Simulation summary

LaTaON2 (space group P1) / r2SCAN meta-GGA / 2p-projected electron count per O site in the occupied bands 4.9 / DOS-weighted average of E − E_VBM over occupied O 2p states -3.50 eV / 2p-projected electron count per N site in the occupied bands 4.1 / DOS-weighted average of E − E_VBM over occupied N 2p states -2.30 eV
Br8Ge2NaPu (space group P-1, no. 2) / r²SCAN+U / 6d-projected electron count per Pu site in the occupied bands 1.8 / 5f-projected electron count per Pu site in the occupied bands 5.3 / DOS-weighted average of E − E_VBM over occupied Pu 5f states -0.62 eV / 4s-projected electron count per Ge site in the occupied bands 1.9 / DOS-weighted average of E − E_VBM over occupied Ge 4s states -6.01 eV / 4p-projected electron count per Ge site in the occupied bands 1.6
BaIn4Zn (space group Cmcm, no. 63) / r2SCAN meta-GGA / 5p-projected electron count per In site in the occupied bands 2.2 / barycentre of the filled part of the In 5p band referenced to the Fermi energy -2.84 eV
Cr2Li3Te6U (space group C2/m, no. 12) / r²SCAN+rVV10 / 3d-projected electron count per Cr site in the occupied bands 4.8 / barycentre of the filled part of the Cr 3d band referenced to the Fermi energy -2.60 eV / 6d-projected electron count per U site in the occupied bands 2.3 / 5f-projected electron count per U site in the occupied bands 3.1 / barycentre of the filled part of the U 5f band referenced to the Fermi energy -0.76 eV / 5s-projected electron count per Te site in the occupied bands 1.7
AuLaSrZn (space group P4mm, no. 99) / r2SCAN meta-GGA / 5d-projected electron count per La site in the occupied bands 2.7 / barycentre of the filled part of the La 5d band referenced to the Fermi energy -1.99 eV / 4f-projected electron count per La site in the occupied bands 0.2 / barycentre of the filled part of the La 4f band referenced to the Fermi energy -1.60 eV / 5d-projected electron count per Au site in the occupied bands 9.7 / barycentre of the filled part of the Au 5d band referenced to the Fermi energy -4.72 eV
Cu2Au2Ga (space group Cmc21) / r2SCAN meta-GGA / 4p-projected electron count per Ga site in the occupied bands 2.6 / barycentre of the filled part of the Ga 4p band referenced to the Fermi energy -4.23 eV
C6H20N2O9Pt (space group P-1, no. 2) / r²SCAN+rVV10 / 2p-projected electron count per C site in the occupied bands 2.5 / DOS-weighted average of E − E_VBM over occupied C 2p states -5.03 eV / 2p-projected electron count per O site in the occupied bands 4.9 / DOS-weighted average of E − E_VBM over occupied O 2p states -4.00 eV
GaPdRuSc (space group F-43m, no. 216) / r2SCAN meta-GGA / 4s-projected electron count per Ga site in the occupied bands 1.2 / barycentre of the filled part of the Ga 4s band referenced to the Fermi energy -7.30 eV / 4p-projected electron count per Ga site in the occupied bands 2.3 / barycentre of the filled part of the Ga 4p band referenced to the Fermi energy -3.61 eV
C4PtTi6 (space group Cmcm, no. 63) / r2SCAN meta-GGA / 3d-projected electron count per Ti site in the occupied bands 2.8 / barycentre of the filled part of the Ti 3d band referenced to the Fermi energy -2.65 eV / 5d-projected electron count per Pt site in the occupied bands 8.8 / barycentre of the filled part of the Pt 5d band referenced to the Fermi energy -4.26 eV / 2p-projected electron count per C site in the occupied bands 3.4 / barycentre of the filled part of the C 2p band referenced to the Fermi energy -3.16 eV
Hf2Ir5Sn (space group Pbam, no. 55) / r2SCAN meta-GGA / 5d-projected electron count per Hf site in the occupied bands 3.0 / barycentre of the filled part of the Hf 5d band referenced to the Fermi energy -3.71 eV / 5d-projected electron count per Ir site in the occupied bands 8.0 / barycentre of the filled part of the Ir 5d band referenced to the Fermi energy -3.18 eV / 5s-projected electron count per Sn site in the occupied bands 1.3 / barycentre of the filled part of the Sn 5s band referenced to the Fermi energy -9.12 eV
ordered Mg0.5Hg0.5Te (space group R3m, no. 160) / r²SCAN+rVV10 / 5d-projected electron count per Hg site in the occupied bands 10 / DOS-weighted average of E − E_VBM over occupied Hg 5d states -6.69 eV / 5s-projected electron count per Te site in the occupied bands 1.9 / DOS-weighted average of E − E_VBM over occupied Te 5s states -10.89 eV / 5p-projected electron count per Te site in the occupied bands 5.1 / DOS-weighted average of E − E_VBM over occupied Te 5p states -2.06 eV
CKN5O3 (space group P2/c, no. 13) / r2SCAN meta-GGA / 2p-projected electron count per O site in the occupied bands 4.4 / DOS-weighted average of E − E_VBM over occupied O 2p states -3.82 eV
Br2FHgTl (space group P21/m, no. 11) / r²SCAN+rVV10 / 4p-projected electron count per Br site in the occupied bands 5.5 / DOS-weighted average of E − E_VBM over occupied Br 4p states -1.83 eV / 2p-projected electron count per F site in the occupied bands 5.6 / DOS-weighted average of E − E_VBM over occupied F 2p states -3.06 eV
Y3IrAu2Zn3 (space group P-62m) / r2SCAN meta-GGA / 3d-projected electron count per Zn site in the occupied bands 10 / barycentre of the filled part of the Zn 3d band referenced to the Fermi energy -7.29 eV
Mo5Nb2Ta (space group I4/mmm, no. 139) / r2SCAN meta-GGA / 5d-projected electron count per Ta site in the occupied bands 3.9 / barycentre of the filled part of the Ta 5d band referenced to the Fermi energy -2.32 eV / 4d-projected electron count per Nb site in the occupied bands 4.2 / barycentre of the filled part of the Nb 4d band referenced to the Fermi energy -2.23 eV / 4d-projected electron count per Mo site in the occupied bands 5.2 / barycentre of the filled part of the Mo 4d band referenced to the Fermi energy -2.29 eV
BrCu3Se2 (space group Cc, no. 9) / r2SCAN meta-GGA / 3d-projected electron count per Cu site in the occupied bands 9.6 / barycentre of the filled part of the Cu 3d band referenced to the Fermi energy -2.22 eV / 4p-projected electron count per Se site in the occupied bands 4.8 / barycentre of the filled part of the Se 4p band referenced to the Fermi energy -3.19 eV / 4p-projected electron count per Br site in the occupied bands 5.5 / barycentre of the filled part of the Br 4p band referenced to the Fermi energy -4.10 eV
Al2Te2IBr (space group Cm) / r²SCAN+rVV10 / 3p-projected electron count per Al site in the occupied bands 1.7 / 5s-projected electron count per Te site in the occupied bands 1.7 / DOS-weighted average of E − E_VBM over occupied Te 5s states -10.37 eV / 5p-projected electron count per Te site in the occupied bands 4.3 / DOS-weighted average of E − E_VBM over occupied Te 5p states -2.03 eV / 5p-projected electron count per I site in the occupied bands 5.3
Pt2Ag3Au2 (space group C2/m) / r2SCAN meta-GGA / 5d-projected electron count per Pt site in the occupied bands 9.2 / barycentre of the filled part of the Pt 5d band referenced to the Fermi energy -2.40 eV / 4d-projected electron count per Ag site in the occupied bands 9.8 / barycentre of the filled part of the Ag 4d band referenced to the Fermi energy -4.50 eV / 5d-projected electron count per Au site in the occupied bands 9.8 / barycentre of the filled part of the Au 5d band referenced to the Fermi energy -4.25 eV
YNi2In2 (space group P4/nmm) / r2SCAN meta-GGA / 5p-projected electron count per In site in the occupied bands 2.4 / barycentre of the filled part of the In 5p band referenced to the Fermi energy -2.76 eV